First-principles data

Compound  Case  Method  Remark  Result
hydroxylated α-Al2O3(0001), with 15.3 bridging OH per nm²  O atom (in C4H10AlO4; bonded to C and Al; accepting an H bond from O) of the adsorbed product of the step O-AlMe(OiPr)* + O3 → O-Al(OiPr)(OOOMe)* (earlier: AlMe2(OiPr) monomer binds at O-H and loses Me as CH4), coverage 0.73 per nm²  r²SCAN ΔSCF on r²SCAN+rVV10 geometries  its lab check passed, but had no case like this; the product may have lower forms  E_B(O 1s) (adsorbate-free surface E_vac = 0, calibrated to one experimental line) 534.73 eV; XPS chemical shift of O 1s from the substrate component 0.49 eV; O 1s core-level shift excluding final-state screening, relative to the same line of the substrate 0.12 eV; final-state contribution to the O 1s core-level shift relative to the substrate peak 0.37 eV
α-cristobalite SiO2(101) with 4.9 single silanols per nm²  surface O atom (bonded to Si, and to W of the adsorbate; 0.3 Å below the adsorbate-free surface's top heavy atom) beside the adsorbed product of the step O-WCl4* + AlHMe2 → O-WHCl3* + AlMe2Cl (earlier: WCl5 binds at O-H and loses Cl as HCl), coverage 0.61 per nm²  PBEsol ΔSCF on r²SCAN+rVV10 geometries  its lab check passed, but had no case like this; the product may have lower forms  E_B(O 1s) (adsorbate-free surface E_vac = 0, calibrated to one experimental line) 537.84 eV; XPS chemical shift of O 1s from the substrate component -0.11 eV
amorphous HfO2 with 6.7 OH per nm²  surface O atom (bonded to 2 Hf, and to Ga of the adsorbate; 1.7 Å below the adsorbate-free surface's top heavy atom) beside intact adsorbed GaCl3, coverage 0.84 per nm²  HSE06 ΔSCF on r²SCAN+rVV10 geometries  its lab check passed, but had no case like this; one small patch, and a learned potential made the glass; a bond of the surface opens  E_B(O 1s) (adsorbate-free surface E_vac = 0, calibrated to one experimental line) 535.21 eV; XPS chemical shift of O 1s from the substrate component 0.86 eV
hydroxylated anatase TiO2 (001) facet with 4.7 singly coordinated OH groups per nm²  surface O atom (bonded to H and Ti, and to Ti of the adsorbate; 0.4 Å above the adsorbate-free surface's top heavy atom) beside the adsorbed product of the step O-H* + Ti(OMe)4 → O-Ti(OMe)3* + MeOH, coverage 0.78 per nm²  PBEsol ΔSCF on r²SCAN+rVV10 geometries  its lab check passed, but had no case like this; the real surface's full reconstruction is left out; the product may have lower forms  E_B(O 1s) (adsorbate-free surface E_vac = 0, calibrated to one experimental line) 537.63 eV; XPS chemical shift of O 1s from the substrate component 1.94 eV
bare, unpassivated (-111) surface of the monoclinic polymorph of ZrO2  surface O atom (bonded to 2 Zr, and to Mo of the adsorbate; 0.1 Å above the adsorbate-free surface's top heavy atom) beside intact adsorbed MoOCl4, coverage 0.75 per nm²  HSE06 ΔSCF on r²SCAN+rVV10 geometries  its lab check passed, but had no case like this; partly dissociated, with a bond stretched by over 18%  E_B(O 1s) (adsorbate-free surface E_vac = 0, calibrated to one experimental line) 536.05 eV; XPS chemical shift of O 1s from the substrate component 0.88 eV
ZnO(10-10) (wurtzite), hydroxylated, with 3.0 terminal OH/nm², 3.0 bridging OH/nm² and 3.0 H2O/nm²  surface O atom (bonded to H and Zn, and to Hf of the adsorbate; donating an H bond to O; level with the adsorbate-free surface's top heavy atom) beside reacted Hf(NMe2)4 (turned into C8H25HfN4 (with H from the slab, on O)), coverage 0.75 per nm²  PBEsol ΔSCF on r²SCAN+rVV10 geometries  its lab check passed, but had no case like this; other products may be lower  E_B(O 1s) (adsorbate-free surface E_vac = 0, calibrated to one experimental line) 535.89 eV; XPS chemical shift of O 1s from the substrate component 0.84 eV
bare (010) β-Ga2O3  surface O atom (bonded to 2 Ga, and to Hf of the adsorbate; 0.5 Å above the adsorbate-free surface's top heavy atom) beside intact adsorbed HfCl4, coverage 0.73 per nm²  PBEsol ΔSCF on r²SCAN+rVV10 geometries  its lab check passed, but had no case like this; the surface is metastable, as it has a lower form; at best metastable, as a reacted form is lower; a bond of the surface opens  E_B(O 1s) (adsorbate-free surface E_vac = 0, calibrated to one experimental line) 537.30 eV; XPS chemical shift of O 1s from the substrate component 0.88 eV
clean Cu(111)  O atom (bonded to C; one of 6 alike) of intact adsorbed dicobalt hexacarbonyl tert-butylacetylene, coverage 0.67 per nm²  PBEsol ΔSCF on r²SCAN+rVV10 geometries  its lab check passed, but had no case like this; partly dissociated, with a bond stretched by over 18%  O 1s BE (vs. E_F, one-point calibration to experiment) 531.68 eV
m-HfO2(010) with TiN(001) top and bottom electrodes  O atom (bonded to 1 Mg at 1.92 Å, 1 Hf at 1.95 Å and 1 Ti at 1.96 Å; bonded to the added Mg; 2.0 Å into the monoclinic HfO2(010) from the electrode's outer plane) at Mg on Hf's site (3.2 Å into the monoclinic HfO2(010) from the electrode's outer plane) in a stack  LAK ΔSCF on r²SCAN geometries  atoms' shifts narrowly missed their lab check; one small model of the interface; the stack has a lower, rebuilt form; the oxide's binding energies are probably too high  Fermi-level-referenced O 1s binding energy (calibrated with one measured line) 530.28 eV
m-HfO2(010) between Pt(111) electrodes  O atom (bonded to 4 Hf at 2.08 to 2.30 Å; 3.8 Å from the defect's centre; 4.1 Å into the monoclinic HfO2(010) from the electrode's outer plane) at interstitial N (1.2 Å outside the electrode's outer plane) in a stack  r²SCAN ΔSCF  atoms' shifts narrowly missed their lab check; one small model of the interface; the oxide's binding energies are probably too high  Fermi-level-referenced O 1s binding energy (calibrated with one measured line) 530.40 eV
clean Ta(110)  O atom (in ORu; bonded to Ru, and to 2 Ta of the surface) of reacted RuO4 (split into ORu (on Ta) and 3 × O (on Ta)), coverage 0.81 per nm²  PBEsol ΔSCF on r²SCAN+rVV10 geometries  its lab check passed, but had no case like this; other products may be lower  O 1s BE (vs. E_F, one-point calibration to experiment) 530.78 eV
bare β-Si3N4(0001)  O atom (bonded to H and O; donating an H bond to N) of intact adsorbed H2O2, coverage 0.67 per nm²  HSE06 ΔSCF on r²SCAN+rVV10 geometries  its lab check passed, but had no case like this; the surface is metastable, as it has a lower form; at best metastable, as a reacted form is lower; less sure, as electrons probably drifted into a level that the hole pulls down  E_B(O 1s) (adsorbate-free surface E_vac = 0, calibrated to one experimental line) 538.75 eV
clean (0001) surface of hexagonal La2O3  O atom (bonded to H and C, and to La of the surface; donating an H bond to O) of intact adsorbed hexafluoroacetylacetone (enol), coverage 0.83 per nm²  HSE06 ΔSCF on r²SCAN+rVV10 geometries  its lab check passed, but had no case like this; a little less sure, as it converged slowly  E_B(O 1s) (adsorbate-free surface E_vac = 0, calibrated to one experimental line) 537.39 eV
clean Pd(111)  O atom (in OH; bonded to H, and to 3 Pd of the surface) of the adsorbed product of the step H2O → OH* + H* (H2O dissociates at a bond to H), coverage 0.95 per nm²  r²SCAN ΔSCF on r²SCAN+rVV10 geometries  the product may have lower forms  O 1s BE (vs. E_F, one-point calibration to experiment) 530.51 eV
OH-terminated amorphous InGaZnO4 (6.9 OH nm⁻²)  surface O atom (bonded to Ga, and to Hf of the adsorbate; 0.3 Å below the adsorbate-free surface's top heavy atom) beside the adsorbed product of the step O-H* + O-Hf(NEtMe)3* → (O)2Hf(NEtMe)2* + HNEtMe (earlier: Hf(NEtMe)4 binds at O-H and loses NEtMe as HNEtMe), coverage 0.86 per nm²  PBEsol ΔSCF on r²SCAN+rVV10 geometries  its lab check passed, but had no case like this; one small patch, and a learned potential made the glass; the surface is metastable, as it has a lower form; the product may have lower forms  E_B(O 1s) (adsorbate-free surface E_vac = 0, calibrated to one experimental line) 534.57 eV; XPS chemical shift of O 1s from the substrate component -0.07 eV
half-monolayer (2×1) phase of O in triply coordinated sites on Mo(110)  O atom (in C4H9O; bonded to C, and to 2 Mo of the surface) of reacted Hf(OtBu)4 (split into C12H27HfO3 (on O) and C4H9O (on Mo)), coverage 0.55 per nm²  PBEsol ΔSCF on r²SCAN+rVV10 geometries  its lab check passed, but had no case like this; other products may be lower  O 1s BE (vs. E_F, one-point calibration to experiment) 530.99 eV
(0001) face of ruthenium with 25% of its hcp hollows filled by oxygen in a 2×2 superstructure  surface O atom (bonded to Ru, and to C of the adsorbate; 0.8 Å above the adsorbate-free surface's top heavy atom) beside reacted dicobalt hexacarbonyl tert-butylacetylene (split into C12H9Co2O6 (on O and Ru) and H (on Ru)), coverage 0.57 per nm²  PBEsol ΔSCF on r²SCAN+rVV10 geometries  its lab check passed, but had no case like this; other products may be lower  O 1s BE (vs. E_F, one-point calibration to experiment) 530.80 eV
hydroxylated bixbyite In2O3(111), with 3.4 bridging OH per nm²  O atom (in C2H3O2; bonded to C, and to In of the surface; accepting an H bond from O) of reacted acetic acid (split into C2H3O2 (on In) and H (on O)), coverage 0.56 per nm²  PBEsol ΔSCF on r²SCAN+rVV10 geometries  other products may be lower  E_B(O 1s) (adsorbate-free surface E_vac = 0, calibrated to one experimental line) 536.41 eV; XPS chemical shift of O 1s from the substrate component 2.35 eV
clean Pt(111)  O atom (bonded to C, and to Pt of the surface; accepting an H bond from O) of intact adsorbed hexafluoroacetylacetone (enol), coverage 0.94 per nm²  RPBE ΔSCF on r²SCAN+rVV10 geometries  its lab check passed, but had no case like this  O 1s BE (vs. E_F, one-point calibration to experiment) 530.26 eV